{"compound": "amorphous In2O3 (a-In2O3)", "system": "O atom (bonded to 3 In; 2.59 Å from the defect) at interstitial H (charge -1; as a hydroxyl; nearest metals In at 2.6 Å, In at 2.7 Å, In at 2.7 Å, In at 2.8 Å and In at 2.9 Å)", "method": "HSE06 on r2SCAN geometries", "remark": "such values missed their lab check; a learned potential made the glass; it may ionize in a larger cell; metals trap two of the electrons, and in HSE06 such forms are almost never as stable as charge +1", "C_Q(¹⁷O) [MHz]": 5.09}
{"compound": "heavily gallium-doped SiGe (F-43m, 1.5×10²¹ dopant atoms/cm³ on 6.25% of the silicon sites)", "system": "ordered alloy supercell, periodic charge-neutral doping, pristine r2SCAN lattice constants, SOC not included", "method": "LAK on r2SCAN geometries", "remark": "not checked against measurements", "calculated intrinsic band gap of the host material [eV]": 1.112}
{"compound": "a-GaZnO (Ga:Zn = 2:1)", "system": "O atom (bonded to 3 Ga; 2.65 Å from the defect) at an O vacancy holding one H (charge -1; as H on metal; the missing O was bonded to 3 Ga; nearest metals Ga at 1.9 Å, Ga at 1.9 Å, Ga at 2.3 Å, Zn at 3.2 Å and Ga at 3.3 Å)", "method": "LAK on r2SCAN geometries", "remark": "such values missed their lab check; a learned potential made the glass; metals trap two of the electrons, and in HSE06 such forms are almost never as stable as charge +1", "C_Q(¹⁷O) [MHz]": 5.72}
{"compound": "asymmetric 35.4° grain boundary (1 -4 1)/(-11 -4 5) (Σ27) in fluorite CoSi2", "method": "r²SCAN", "remark": "may depend on the cell's size", "excess volume per unit area [Å]": 0.17, "d_min(Si-Si) [Å]": 2.31, "min. Si-Co interatomic distance, d_min [Å]": 2.18, "d_min(Co-Co) [Å]": 2.51}
{"compound": "amorphous TiO2 with 4.1 OH per nm²", "system": "reaction O-[C3H9Si]* + MoO2Cl2 → O-MoOCl2(O[C3H9Si])* at a full inhibitor layer of (dimethylamino)trimethylsilane (bound by SiMe3(NMe2) + H* → SiC3H9* + C2H7N; 3.4 per nm²), less one molecule per cell,, 1.46 nm² cell", "method": "HSE06-D3(BJ)//r2SCAN+rVV10", "remark": "not checked against measurements; one patch of a glass that a learned potential made", "E_TS − E(separated reactants) [eV]": 0.71, "activation barrier from the adsorbed state [eV]": 1.67, "energy change of reaction from isolated reactants to adsorbed products [eV]": -0.96}
{"compound": "rocksalt-structured Ga0.75Sc0.25N with substitutional Al at a cation fraction of 50%", "system": "fully relaxed, single Al24Sc12Ga12N48 SQS", "method": "r²SCAN", "cell length a [Å]": 4.218}
{"compound": "SiClI2(ads) → SiI2(ads) + Cl(ads) on Si-terminated tetragonal WSi2(112)", "method": "r2SCAN+rVV10//rev-vdW-DF2", "remark": "not checked against measurements; a pose with a barely broken bond is lower", "energy of reaction with all species adsorbed separately [eV]": -0.59}
{"compound": "WF6 adsorbed on the amorphous SiO2 surface carrying 4.1 OH per square nanometre", "system": "coverage 0.69 per nm², reacted: split into WF5 (on O) and F (on Si), 1 W-F bond opened", "method": "RPBE-D3//r2SCAN+rVV10", "remark": "the same calculation in r2SCAN+rVV10 missed its lab check; one small patch, and a learned potential made the glass; the surface is metastable, as it has a lower form; other products may be lower", "adsorption energy of the reacted state relative to the gas-phase molecule (negative if exothermic) [eV]": -1.52}
{"compound": "the reaction RuCp2* + O* → Ru(Cp)* + cyclo[CH(O)CHCHCHCH]* on Ru(0001)", "method": "optB88-vdW//rev-vdW-DF2", "remark": "the same calculation in rev-vdW-DF2 missed its lab check; the path may rise further; only an estimate, as no saddle converged", "barrier height from the separately adsorbed reactants [eV]": 1.29}
{"compound": "N_O in amorphous Ga-Zn oxide (Ga:Zn = 1:5)", "system": "site: O, original bonds: O–Zn 1.88 Å, O–Zn 1.90 Å, O–Ga 1.98 Å", "method": "DD-PBE0", "remark": "a learned potential made the glass; not checked against measurements, and a related check on crystals missed; one site in one model; includes a lasting rearrangement of the glass", "incorporation energy of ½N2 into the O vacancy (initial charge 0, final charge -1, Fermi energy at the CBM, negative if exothermic) [eV]": 0.71, "incorporation energy of ½N2 into the O vacancy (initial charge +2, final charge -1, Fermi energy at the CBM, negative if exothermic) [eV]": -0.84}
{"compound": "the gas-phase ion-pair formation e⁻ + Hf(NMe2)3 → Hf(NMe2)2⁺ + NMe2⁻ + e⁻", "method": "PBE0-D3(BJ)//ωB97X-D3(BJ)", "remark": "not checked against measurements", "thermochemical reaction threshold ΔE(0 K) [eV]": 8.96}
{"compound": "5-layer stack of WS2 in AbA BcB CaC AcA CaC stacking", "system": "stacking notation starts at the bottom, capitals mark anions", "method": "HSE06 on r2SCAN+rVV10 geometries", "remark": "not checked against measurements", "VBM at Γ relative to the vacuum level above [eV]": -5.545, "fraction of the VBM state localized on layer 1 from the bottom [%]": 3, "fraction of the VBM state localized on layer 2 from the bottom [%]": 21, "fraction of the VBM state localized on layer 3 from the bottom [%]": 39, "fraction of the VBM state localized on layer 4 from the bottom [%]": 30, "fraction of the VBM state localized on layer 5 from the bottom [%]": 7}
{"compound": "gadolinium and tantalum co-doped ZrO2, antipolar orthorhombic phase (Pbca), at 3.12% and 3.12% of cation sites, respectively", "system": "fully relaxed, single Zr30GdTaO64 SQS", "method": "r2SCAN+rVV10", "average volume per cation [Å3]": 33.75}
{"compound": "gaseous SnClI⁺", "system": "doublet, cation of: chloroiodotin", "method": "ωB97X-D3(BJ)", "harmonic frequency 1 of 3 (lowest to highest) [1/cm]": 117, "harmonic frequency 2 of 3 (lowest to highest) [1/cm]": 173, "harmonic frequency 3 of 3 (lowest to highest) [1/cm]": 362}
{"compound": "gaseous SnMe3(vinyl)", "system": "name: trimethyl(vinyl)tin", "method": "binary-encounter-Bethe (BEB) theory on Hartree-Fock orbitals with an ωB97M-V threshold", "remark": "not checked against measurements", "k_iz (Maxwellian, T_e = 2 eV) [m³/s]": 4.6e-16, "k_iz (Maxwellian, T_e = 3 eV) [m³/s]": 3.7e-15, "k_iz (Maxwellian, T_e = 5 eV) [m³/s]": 2.4e-14, "k_iz (Maxwellian, T_e = 10 eV) [m³/s]": 1.3e-13}
{"compound": "zinc-blende GaP", "space_group": "F-43m", "system": "N on P's site, neutral", "method": "r²SCAN", "N off-centering distance d_off [Å]": 0.00}
{"compound": "gas-phase dissociative electron attachment e⁻ + i-C3F7CN → CF3CF(CF2)CN⁻ (much stretched) + F", "system": "parent molecule: heptafluoroisobutyronitrile", "method": "PBE0-D3(BJ)//ωB97X-D3(BJ)", "remark": "not checked against measurements", "thermochemical reaction threshold ΔE(0 K) [eV]": 2.44}
{"compound": "the gas-phase reaction Sc(Me-amd)3 → Sc(Me-amd)2(CH3) + CH3NCNCH3", "system": "Me-amd: N,N'-dimethylacetamidinate", "method": "r2SCAN+rVV10//PBE0-D3(BJ)", "remark": "not checked against measurements", "reaction enthalpy at 298 K [kJ mol⁻¹]": 270.0}
{"compound": "aqueous cleavage of the Si-N bond of Si(NHSiH3)3-NH2 (a cluster model of silicon nitride) by water (helped by acetic acid)", "system": "3 additional explicit water molecules, 1 M etchant, associative mechanism", "method": "ωB97M-V/C-PCM//B3LYP-D4", "remark": "this method missed its lab check", "Gibbs free energy of association of the separated reactants into the reactant complex at 25 °C [kJ mol⁻¹]": 9.5, "activation free energy from the separated reactants to the first transition state (Si–O bond formation) at 25 °C [kJ mol⁻¹]": 49.7, "G(first intermediate, adduct) − G(separated reactants) at 25 °C [kJ mol⁻¹]": 35.2, "relative free energy at 25 °C of the adduct formed as the second intermediate, with the sum of the isolated reactants set to zero [kJ mol⁻¹]": 23.0, "free energy of the product complex with respect to the isolated reactants at 25 °C [kJ mol⁻¹]": -41.0}
{"compound": "gas-phase reaction GeCl4 + HF → GeFCl3 + HCl", "method": "transition-state theory on r2SCAN-D4//PBE0-D3(BJ)", "remark": "not checked against measurements; the barrier from the reactants' complex may be much higher", "log10 k_eff (s⁻¹) per molecule at 100 Pa co-reactant pressure and 200 °C": -7.2, "log10 k_eff (s⁻¹) per molecule at 100 Pa co-reactant pressure and 300 °C": -5.4, "log10 k_eff (s⁻¹) per molecule at 100 Pa co-reactant pressure and 400 °C": -4.1}
{"compound": "an extra Mo atom in hydrogenated amorphous silicon carbide (SiC:H) with 42% H", "system": "charge +1, Fermi level at mid-gap, mean over cells' lowest sites", "method": "r2SCAN+rVV10 on r2SCAN geometries", "remark": "not checked against measurements; the glass is a bond-switching model", "insertion energy relative to bulk Mo [eV]": 3.29, "solution energy (atomic Mo reference) [eV]": -2.70}
{"compound": "[YF(H2O)7]²⁺(aq) ⇌ [YF(OH)(H2O)6]⁺(aq) + H⁺(aq)", "method": "DLPNO-CCSD(T)/CBS//B3LYP-D4 plus ωB97M-V/SMD solvation with no outer waters and a literature proton hydration energy", "remark": "the same calculation in ωB97M-V/SMD missed its lab check; the method's mean absolute error on like measurements is 4.4 log units", "−log K_a at 25 °C": 10.9}
{"compound": "clean W(110)", "system": "reaction HfCp(NMe2)3 → C11H22HfN3* + H* (by C-H scission; HfCp(NMe2)3 = (cyclopentadienyl)tris(dimethylamido)hafnium) at a full inhibitor layer of 3-hexyne (bound by hexyne → C6H9* + ½ H2; 3.4 per nm²), lateral cell area: 1.48 nm²", "method": "rev-vdW-DF2//r2SCAN+rVV10", "remark": "not checked against measurements; a product has no bond to the surface, and might desorb", "energy change of reaction from isolated reactants to adsorbed products [eV]": 0.47}
{"compound": "a-InGaO (In:Ga = 1:1)", "system": "O atom (bonded to 1 In and 2 Ga at 1.86 to 2.15 Å), sample 3, generated by quenching, no defect introduced", "method": "r2SCAN with semicore states", "remark": "such values missed their lab check; a learned potential made the glass", "C_Q(¹⁷O) [MHz]": 4.85}